First-principles data

At the RPBE on rescaled rev-vdW-DF2 geometries level, inward migration of F at the Si-terminated h-MoSi2(10-11) surface (1.4 F nm⁻², initial state: lowest-energy site ≤ 2.15 Å deep, final state: lowest-energy site 2.15–4.3 Å deep) (remark: not checked against measurements; the saddle leads to a state with a displaced host atom; not the effective barrier, as the route passes a lower minimum that would trap the atom) shows a transition-state energy relative to the initial state, excluding zero-point energy of 0.67 eV.